Computed values

formula  space group  system  functional  ε(+/0) − E_v [eV]  E_c − ε(+/0) [eV]
Sr₂ZnO₃  Pnma  chlorine dopant on an oxygen site, Wyck. 4c, x/a = 0.02, y/b = 0.25, z/c = 0.4  HSE06  4.27  0.03